Al3 Ni1 Ru1 (P3m1, No. 156) by GGA-PBEsol -> elastic constant C33 294.6 GPa, elastic constant C44 66.84 GPa, Poisson's ratio (Hill average) 0.302, longitudinal speed of sound in a polycrystal 6.545 km/s, transverse speed of sound in a polycrystal 3.488 km/s, elastic Debye temperature 476.1 K
Co1 Mo2 Rh1 (P4/mmm, No. 123) by GGA-PBEsol -> elastic constant C33 468.4 GPa, elastic constant C44 189.1 GPa, Poisson's ratio (Hill average) 0.286, longitudinal speed of sound in a polycrystal 6.635 km/s, transverse speed of sound in a polycrystal 3.631 km/s, elastic Debye temperature 507.6 K
Au1 In4 Ni2 (R-3m, No. 166) by r²SCAN -> elastic constant C33 138.8 GPa, elastic constant C44 43.14 GPa, Poisson's ratio (Hill average) 0.356, longitudinal speed of sound in a polycrystal 3.756 km/s, transverse speed of sound in a polycrystal 1.774 km/s, elastic Debye temperature 220.1 K
In1 Pt3 Sc4 (R-3m, No. 166) by GGA-PBEsol -> elastic constant C33 195.8 GPa, elastic constant C44 23.03 GPa, Poisson's ratio (Hill average) 0.377, longitudinal speed of sound in a polycrystal 4.161 km/s, transverse speed of sound in a polycrystal 1.847 km/s, elastic Debye temperature 235.4 K